DFT results

When C₃H₃BrO₂ in No. 36 (at 2 GPa) is calculated with vdW-DF-C09 (remark: doubtful), the effective mass of electrons is 3.64 m0. We ran revTPSS on AlCu₂Ti in No. 194 (+1.5% biaxial strain in (0001), no Poisson relaxation) and found that its theoretical electronic band gap is 0.00 eV.